According to r2SCAN, tetragonal Ba₂InPd₃Sn₄ in P4̄m2, #115 has a number of 5p electrons per barium atom in filled states of 6.0, a centre of gravity of the occupied Ba 5p states with respect to the Fermi energy of -13.51 eV, a number of 4d electrons per palladium atom in filled states of 9.4, a centre of gravity of the occupied Pd 4d states with respect to the Fermi energy of -2.97 eV, a number of 5s electrons per indium atom in filled states of 1.1 and a centre of gravity of the occupied In 5s states with respect to the Fermi energy of -6.08 eV.
At the r2SCAN level, LaYAgGa in F-43m shows a wavelength at the reflectance minimum of 610 nm and a R_min at the reflectivity dip of 49 %.
According to r2SCAN, Cu2Ge(PO4)2(OH)2·4H2O in P21/c has a stiffness coefficient c46 of 8.9 GPa.
At the r2SCAN level, Y2Pt4Ga3Al in P-4m2 shows a ρλ along the worst axis of 34.8 ×10⁻¹⁶ Ω m².
According to r2SCAN, orthorhombic AlHo₂Si₂ in Immm, #71 has a smallest silicon–silicon separation d_min of 2.38 angstrom, an Al–Si nearest-neighbor distance of 2.61 angstrom and a Ho–Si nearest-neighbor distance of 2.98 angstrom.
At the r²SCAN+rVV10 level, monoclinic Ag₃Br₂Cl₆Ta in C2/m, #12 shows an electron effective mass of 2.40 m_0.
According to r2SCAN, monoclinic BiIn₅ in C2/m, #12 has a ΔHf of 0.01 eV atom⁻¹.
At the r²SCAN+rVV10 level, rhombohedral As₃La₈SeTe₄ in R3̄m, #166 shows a stiffness coefficient c11 of 111 GPa, a stiffness coefficient c12 of 33.3 GPa, a stiffness coefficient c13 of 51.2 GPa, a stiffness coefficient c33 of 95.2 GPa, a stiffness coefficient c44 of 54.6 GPa and a stiffness coefficient c14 of -23.8 GPa.
At the r²SCAN+U+rVV10 level, monoclinic Cl₆CrRh in C2, #5 shows a mean Bader charge on chromium atoms of 1.65 e, a mean Bader charge on rhodium atoms of 1.01 e and a mean Bader charge on chlorine atoms of -0.44 e.
At the r²SCAN+rVV10 level, Zn2(TeO3)Br2 in Pccn shows a number of 3d electrons per zinc atom in filled states of 9.9, a normalized first moment of the occupied Zn 3d projected density of states about the VBM of -4.84 eV, a number of 5s electrons per tellurium atom in filled states of 1.4, a normalized first moment of the occupied Te 5s projected density of states about the VBM of -8.47 eV, a number of 5p electrons per tellurium atom in filled states of 1.9 and a normalized first moment of the occupied Te 5p projected density of states about the VBM of -4.32 eV.
According to r2SCAN, rhombohedral NSnZr₂ in R3̄m, #166 has a color coordinate L* of 76, an a* of 0.00, a color parameter b* of 1 and a C* value in CIELAB color space of 1.
According to r2SCAN, hexagonal N₇Si₄SrY in P6₃mc, #186 has a me* (DOS) of 0.48 m_0, a conduction band effective density of states Nc at 300 K of 8.2e+18 cm^-3, a ΔE to next CB of 0.18 eV, a valence-band hole effective mass of 1.9 m_0, a hole DOS effective mass of 5.0 m_0 and a Nv at 300 K of 2.8e+20 cm^-3.
According to r2SCAN, tetragonal Cr₃Rh₂Ru in P4/mmm, #123 has a plasma frequency of 4.80 eV, an rms electron group velocity at EF of 3.24 ×10⁵ m/s, a ρ·λ of 7.76 ×10⁻¹⁶ Ω m², a plasma frequency along the direction where it is lowest of 4.44 eV, a maximum plasma frequency of 4.97 eV and a resistivity–mean free path product along the best axis of 7.28 ×10⁻¹⁶ Ω m².
According to r2SCAN, TiRhPt6 in P4/mmm has a mean Bader charge on titanium atoms of 1.69 e, a mean Bader charge on rhodium atoms of 0.25 e and a mean Bader charge on platinum atoms of -0.32 e.
At the r2SCAN level, monoclinic NiPdSc in C2/m, #12 shows a density of electronic states at εF of 0.40 per eV per atom.
At the r2SCAN level, orthorhombic B₈Co₃Cr₃ in Pmm2, #25 shows a saturation magnetization of 0.039 T and a spin polarization at the Fermi level of -12 %.